Simulation summary

Rb2S3 in Cmc21, -0.5% biaxial strain in the (100) plane / HSE06@PBE / calculated electronic band gap: 2.31 eV